Calculated properties

formula	case	method	remark	result
clean GaN(10-10)	C atom (bonded to H and 2 C; one of 5 alike) of intact adsorbed aniline, 1.01 nm⁻² coverage	PBEsol ΔSCF on r2SCAN+rVV10 geometries	not checked against measurements	core-electron binding-energy shift of C 1s relative to C bonded to H and 2 C in aniline vapour, averaged over 5 such atoms 0.23 eV
fluorinated anatase TiO2(101), with 5.2 terminal F and 5.2 bridging F per nm²	C atom (bonded to 3 H and C; C-C 1.48 Å) of intact adsorbed acetylacetone (enol), coverage 0.86 per nm²	r2SCAN ΔSCF on r2SCAN+rVV10 geometries	not checked against measurements; a bond of the surface opens	ΔE_B(C 1s) relative to C bound to 3 H and C (non-H neighbor at 1.49 Å) in the free Hacac molecule 0.93 eV; initial-state part of the C 1s shift (relative to C bonded to 3 H and C in gaseous Hacac, 1.49 Å from its heavy neighbour) 2.04 eV; final-state (screening) part of the C 1s shift (relative to C bonded to 3 H and C in gaseous Hacac, 1.49 Å from its heavy neighbour) -1.11 eV
O-covered Mo(110) (0.50 ML, threefold sites, 2×1)	C atom (in C6H18HfN3; bonded to 3 H and N; one of 6 alike) of reacted Hf(NMe2)4 (split into C6H18HfN3 (on Mo and O) and C2H6N (on Mo)), 0.89 nm⁻² coverage	r2SCAN ΔSCF on r2SCAN+rVV10 geometries	not checked against measurements; other products may be lower	core-level C 1s binding-energy shift (relative to C bonded to 3 H and N in gaseous Hf(NMe2)4, a mean over 8 such atoms, after adding the adsorbate-free surface's work function) -0.58 eV; initial-state part of the C 1s shift (relative to C bonded to 3 H and N in gaseous Hf(NMe2)4, a mean over 8 such atoms, after adding the adsorbate-free surface's work function) 1.29 eV; final-state (screening) part of the C 1s shift (relative to C bonded to 3 H and N in gaseous Hf(NMe2)4, a mean over 8 such atoms, after adding the adsorbate-free surface's work function) -1.87 eV
aminated m-HfO2(001) with 3.8 bridging NH2/nm² and 3.8 bridging OH/nm²	C atom (bonded to 3 H and O) of intact adsorbed MeOH, 0.95 nm⁻² coverage	HSE06 ΔSCF on r2SCAN+rVV10 geometries	not checked against measurements; the surface is metastable, as it has a lower form	C 1s ΔBE vs. C bonded to 3 H and O in MeOH gas -0.65 eV